InGaZnO4 (amorphous), O atom (bonded to 3 Ga; 3.84 Å from the defect) at an O vacancy holding one H (charge +1; as H on metal; the missing O was bonded to 3 In and 1 Ga; nearest metals In at 2.2 Å, Ga at 2.3 Å, In at 2.3 Å, In at 2.7 Å and Ga at 3.6 Å)
functional: HSE06 on r2SCAN geometries
remark: such values missed their lab check; a learned potential made the glass
C_Q (e²qQ/h) of ¹⁷O: 6.49 MHz

α-cristobalite SiO2(101) with 4.9 single silanols per nm², Cl atom (in Cl3Zr; bonded to Zr; accepting an H bond from O; one of 3 alike) of the adsorbed product of the step O-SiMe3* + ZrCl4 → O-ZrCl3* + SiMe3Cl (earlier: SiMe3(NMe2) binds at O-H and loses NMe2 as HNMe2), coverage 0.61 per nm²
functional: r2SCAN+rVV10
remark: the product may have lower forms
Cl-Zr bond distance: 2.41 Å
H···acceptor distance of the hydrogen bond accepted from O: 2.25 Å
height above the topmost non-hydrogen atom of the adsorbate-free surface: 1.5 Å

tetragonal (P42/nmc) HfO2, clamped to the polar phase's (001) plane at -1% biaxial strain, in its own lowest orientation
functional: r2SCAN+rVV10
Z*(Hf), mean: 5.28 e
Z*(O), mean: -2.64 e

reaction Mo(CH2CHCH2)Cp(CO)* → MoCp(CO)* + CH2CHCH2* on Mo(321)
functional: optB88-vdW//rev-vdW-DF2
remark: the same calculation in rev-vdW-DF2 missed its lab check
Ea from the adsorbed reactant: 0.45 eV

aluminum nitride (AlN), As substitutional on N
functional: DD-RSH-CAM
(+1/+3) transition level above the valence band: 1.12 eV
(+1/+3) transition level below the conduction band: 5.28 eV
(0/+1) donor level above the valence band: 1.79 eV
(0/+1) donor level below the conduction band: 4.61 eV

clean Ru(0001) surface, TiCl4 adsorbed on a full inhibitor layer of bis(dimethylamino)dimethylsilane (bound by SiMe2(NMe2)2 → SiC6H17N2* + ½ H2; 1.9 per nm²), 1.57 nm² cell
functional: rev-vdW-DF2//r2SCAN+rVV10
remark: not checked against measurements; it binds more strongly between the inhibitors; the adsorbed precursor is ionized, so this holds only at about one per cell
energy of molecular adsorption, with negative values meaning bound: -0.79 eV

the reaction CH2CCHC* → CHCCHC* + H* on Ni(111)
functional: optB88-vdW//rev-vdW-DF2
remark: not checked against measurements
energy of reaction with all species adsorbed separately: -0.14 eV

gallium nitride (GaN), F substitutional on N complexed with a F substitutional on N, charge +2, C1 symmetry, atom: the defect's F with the longer distance to its nearest Ga, with 3 Ga and 1 F as neighbours
functional: DFT (r2SCAN)
maximum eigenvalue of the atom's 3×3 on-site Hessian block (all other atoms frozen): 7.68 eV/Å²
on-site force constant along the intermediate principal axis (all other atoms fixed): 4.61 eV/Å²
self-force constant along the softest principal axis with the rest of the lattice frozen: 3.60 eV/Å²

CH3CO(ads) → CH3C(ads) + O(ads) on the Ir(111) surface
functional: r2SCAN+rVV10//rev-vdW-DF2
remark: the same calculation in rev-vdW-DF2 missed its lab check
Ea from the adsorbed reactant: 1.54 eV